We ran transition-state theory on HSE06-D3(BJ)//r²SCAN+rVV10 on the reaction SiH2Cl2(g) → SiH2Cl* + Cl* (dissociative adsorption) at the two atoms of one dimer (bare Si and bare Si) on Si(001)-(2×1) with spectator H adatoms and a single C atom buried directly below the reaction site (surface supercell of 2.36 nm²) (remark: r2SCAN+rVV10 missed its lab check on barriers) and found that its log rate (base 10, s⁻¹ per free site) with the gas at 1 Torr as the initial state, at 600 °C is 4.3, its log rate (base 10, s⁻¹ per free site) with the gas at 1 Torr as the initial state, at 800 °C is 3.8 and its log rate (base 10, s⁻¹ per free site) with the gas at 1 Torr as the initial state, at 1000 °C is 3.5.

We ran HSE06 on r²SCAN+rVV10 geometries on barium-doped ZrO2, monoclinic P21/c polymorph, 3.12% cation-site substitution, 1.56% of O sites vacant as compensation (+1% biaxial strain relative to the polar phase's (001) plane, lowest-energy orientation for this phase, one Zr31BaO63 SQS cell) (remark: not checked against measurements) and found that its calculated band gap (counting any defect levels) is 5.26 eV.

When Co at the Σ11 (113)[1-10] symmetric tilt grain boundary in fcc Cu (substituting for Cu, 1.18 solute atoms per nm²) is calculated with DFT-r2SCAN (remark: the solute's site lies off the boundary plane), the minimum Co–Cu separation is 2.50 angstrom, the net atomic charge of the Co solute from Bader analysis is 0.19 e, the additional expansion perpendicular to the boundary plane vs. the clean boundary is 0.00 angstrom and the μ(Co solute) is 1.85 Bohr magnetons.

When wurtzite GaN co-doped with Li (8.33% of cation sites) and Nb (8.33% of cation sites) (cell relaxed to zero stress, single Ga40Li4Nb4N48 SQS, lowest-energy polarization inversion path found with no imposed uniformity, 48 f.u.) is calculated with DFT-r2SCAN (remark: not checked against measurements), the ΔEsw (switching barrier) is 84.2 meV per formula unit.

We ran DD-PBE0 on HSE06 geometries on interstitial H next to interstitial N in wurtzite AlN (space group P63mc) (charge +1, spin 1/2, about C1 symmetry, nucleus: Al with 4 N at 1.84 to 1.88 Å, 1.86 Å from the atom with the most spin) (remark: the isotropic part lacks core polarization) and found that its isotropic hyperfine parameter a for ²⁷Al is -22.2 MHz and its axial hyperfine coupling constant b of ²⁷Al with A∥ = a + 2b is 0.50 MHz.

We ran r²SCAN molecular dynamics on one impact of a neutral 15 eV Ar atom on bare monoclinic HfO2(-111) (incident along the normal, aimed at a point 0.1 Å from the highest atom, which is O, on a line that passes 0.10 Å from O at the top and 1.82 Å from Hf 0.9 Å below the top, slab at 0 K) (remark: not checked against measurements; one trajectory, not a mean) and found that its kinetic energy Ek of Ar after scattering from the surface is 1.26 eV, its percentage of initial kinetic energy retained by the reflected argon is 8.4 %, its Ar reflection angle (from the surface normal) is 18 ° and its deflection angle of the reflected Ar from its incoming direction is 162 °.

When the first-order saddle point along the gas-phase oxidative-addition pathway from MoI4 + SiH4 to MoH(SiH3)I4 (along the singlet reaction coordinate) is calculated with ωB97X-D3(BJ), the imaginary-mode wavenumber (magnitude) is 33 cm^-1 and the Hirshfeld charge of the first reactant fragment is 0.11 e.

We ran r²SCAN+rVV10 on charge-compensated Ca-doped tetragonal HfO2 (P42/nmc) with Ca on 3.12% of cation sites and vacancies on 1.56% of O sites (+1% biaxial strain relative to the polar phase's (111) plane, lowest-energy orientation for this phase, one Hf31CaO63 SQS cell) (remark: not checked against measurements; the tetragonal cell is distorted, and is tetragonal only on average) and found that its shortest cell edge in the pseudocubic setting is 5.059 angstrom, its bpc (apc ≤ bpc ≤ cpc) is 5.092 angstrom and its longest pseudocubic axis is 5.173 angstrom.